Calculated properties

crystal	symmetry	case	theory	work function Φ [eV]
SrRu3O12	R3c	(01-12) surface plane, terminated by O over O and Ru	DFT (r2SCAN)	5.67
YbRu3B2	P6/mmm	(10-10) surface, ending in B over 2 Ru	DFT (r2SCAN)	5.26
ThNiIn	P-62m	(10-10) surface plane, terminated by In over Ni	DFT (r2SCAN)	4.22
CdSn2As2	R-3m	(10-11) surface, ending in half a plane of Cd over Sn	r²SCAN+rVV10	4.36
NdRhSi2	Cmcm	(010) surface plane, terminated by a half layer of Si over Nd	DFT (r2SCAN)	4.08
Y3Ir2	I4/mcm	(101) surface plane, terminated by Y over Ir	DFT (r2SCAN)	3.22
ZrTiNi2Cu2Al2	P-4m2	(100) surface plane, terminated by TiNiCuAl over ZrNiCuAl	DFT (r2SCAN)	4.33
Hf3Zn3N	Fd-3m	(100) surface, ending in half a plane of Hf over Hf	DFT (r2SCAN)	3.54
Co2B (dicobalt boride)	I4/mcm	(211) surface plane, terminated by B over Co	DFT (r2SCAN)	4.95
Rh3IrGe4	Pm	(001) surface, ending in Ge over Rh and Ir	DFT (r2SCAN)	4.63
Fe3SnGe	R-3m	(0001) surface plane, terminated by Fe3Ge over Fe3Ge	DFT (r2SCAN)	4.63
SrGaAl	P-6m2	(10-11) surface plane, terminated by Ga over Sr	DFT (r2SCAN)	3.42
TiNbO4	Cm	(001) surface plane, terminated by a half layer of Ti over O	DFT (r2SCAN)	3.74
La3Ni3Si7	Amm2	(001) surface, ending in La over Si and Si	DFT (r2SCAN)	2.32
LaRu2GeP	I4mm	(101) surface, ending in Ru over P	DFT (r2SCAN)	4.64
ScTi4N5	Immm	(011) surface, ending in half a plane of Sc over N	DFT (r2SCAN)	2.13
CaAuZnSi2	I-4m2	(112) surface plane, terminated by Si over CaAuZn	DFT (r2SCAN)	4.37
BaIn4	I4/mmm	(001) surface plane, terminated by Ba over In	DFT (r2SCAN)	2.12
BaMg5Ag2	Immm	(100) surface, ending in BaMg5Ag2 over BaMg5Ag2	DFT (r2SCAN)	3.31
FeGa3	P42/mnm	(100) surface, ending in 2 Ga over FeGa2	DFT (r2SCAN)	4.25
Y5ScIn6	Immm	(001) surface plane, terminated by Y over YIn2	DFT (r2SCAN)	3.57
Hf4TiN5	I4/m	(310) surface plane, terminated by Hf4TiN5 over Hf4TiN5	DFT (r2SCAN)	2.17
Cr2B3	Cmcm	(010) surface plane, terminated by Cr over B	DFT (r2SCAN)	4.19
ErCu4Au	F-43m	(100) surface, ending in Er over 2 Cu	DFT (r2SCAN)	2.86
Sr3Pt4Al4	I-43m	(211) surface plane, terminated by SrPtAl over Pt	DFT (r2SCAN)	3.10
CaNi4B	P6/mmm	(0001) surface plane, terminated by CaNi2 over 3 Ni	DFT (r2SCAN)	3.79
Ru2MnAl	Fm-3m	(111) surface, ending in Mn over Ru	DFT (r2SCAN)	4.08
V2MoSe2S4	P3m1	(0001) surface, ending in Se over Mo, Se and S	r²SCAN+rVV10	5.40
La2InSi2	Pbam	(110) surface plane, terminated by In over Si	DFT (r2SCAN)	3.21
ScFeGe	P-62m	(11-21) surface, ending in 2 Ge over 2 Sc	DFT (r2SCAN)	4.29
YHfRu2	P4/mmm	(001) surface plane, terminated by Ru over Hf	DFT (r2SCAN)	4.03
Cu2HgSnTe2S2	C2	(110) surface, ending in S over Cu, S and Sn	r²SCAN+rVV10	5.93